Simulation summary

| compound | space group | functional | remark | formation energy [eV atom⁻¹] | expt. |
|---|---|---|---|---|---|
| TiRu2CN2 | Cm | DFT (PBEsol) | - | -0.2 | - |
| gamma-Nb$_4$N$_3$ | - | DFT (PBEsol) | - | -1.2 | - |
| NaFeO$_3$ | R$\bar{3}$ | DFT-LDA | - | -1.6 | - |
| Zr$_2$NbSi$_2$ | P4/mbm | r2SCAN+SOC | doubtful: it includes the strain energy of another functional's geometry | -0.9 | - |
| Mg$_4$NiZn$_3$ | P4/mmm | HSE06 hybrid DFT | doubtful: it includes the strain energy of another functional's geometry | -0.1 | - |
| Pb$_5$SSe$_2$Te$_2$ | R3m | HSE06 hybrid DFT | - | -0.5 | - |
| Sc$_2$B | P$\bar{3}$m1 | revTPSS | doubtful: it includes the strain energy of another functional's geometry | 0.0 | - |
| SrGaTlS$_4$ | P4/nbm | DFT (PBEsol) | - | -0.9 | - |
| Y$_3$TiN$_4$ | Cmmm | r2SCAN+rVV10 | doubtful: it includes the strain energy of another functional's geometry | -2.0 | - |
| BeZn$_2$Se$_2$Te | P3m1 | MS2 | - | -0.6 | - |
| MgScAu$_2$Si$_2$ | P$\bar{6}$m2 | PET-OMAD-S (machine-learned potential) | - | -0.6 | - |
| ZrCuNi$_3$Ga | R3m | r2SCAN+rVV10 | - | -0.4 | - |
| NbIrRhPt | Pmmm | DFT (PBEsol) | - | -0.6 | - |
| Ba4AsSe2I | P2/m | MS2 | doubtful: it includes the strain energy of another functional's geometry | -1.9 | - |
| CdZn$_3$S$_3$Se | Pmm2 | PBEsol+D3(BJ)-ATM | - | -0.8 | - |
| Fr$_2$Li$_3$IBr$_4$ | Cm | DFT (PBEsol) | - | -1.7 | - |
| TaTi$_2$N$_3$ | Amm2 | DFT (PBEsol) | - | -1.5 | - |
| IrRhCdIn | F$\bar{4}$3m | DFT (PBEsol) | - | -0.1 | - |
| In$_2$Al$_2$PAs$_3$ | P3m1 | HSE06 hybrid DFT | - | -0.5 | - |
| ordered HgS$_{0.25}$Se$_{0.75}$ | Cm | MACE-MPA-0 (machine-learned potential) | - | -0.2 | - |
| ordered Ba$_{0.5}$Sr$_{0.25}$Ca$_{0.25}$ | P4mm | r2SCAN+SOC | - | 0.0 | - |
| Zn$_2$CdTeO$_6$ | R3 | RPA@r2SCAN | - | -1.5 | - |
| Sc$_3$RuRh$_2$Ga$_3$ | P$\bar{6}$2m | r2SCAN meta-GGA | - | -0.8 | - |
| ScSb$_3$Se$_4$Te$_2$ | Pm | MACE-MPA-0+D3(BJ) (machine-learned potential) | - | -0.5 | - |
| α-germanium(II) selenide | - | PET-OMAD-S (machine-learned potential) | doubtful: it includes the strain energy of another functional's geometry | -0.2 | formation enthalpy -50.3 kJ/mol (298.15 K, fluorine combustion calorimetry) |
| Sc$_8$Zr$_2$LiZn | I4/mmm | r2SCAN meta-GGA | - | 0.0 | - |
| MgAu$_2$S$_4$ | I4$_1$/a | optPBE-vdW | - | -0.5 | - |
| CaPb$_2$Br$_5$Cl | Cm | PET-OMat-S (machine-learned potential) | - | -1.5 | - |
| Sr$_2$PtPd$_3$ | R$\bar{3}$m | OFR2 | - | -0.7 | - |
| InGa$_3$Al$_3$Sb$_7$ | R3m | PET-OMAD-S (machine-learned potential) | - | -0.1 | - |
| ZnAl$_4$As$_4$S | R3m | GAM | - | 0.0 | - |
| Rb$_2$TiCl$_4$Br$_2$ | I4/mmm | MS0 | doubtful: it includes the strain energy of another functional's geometry | -1.9 | - |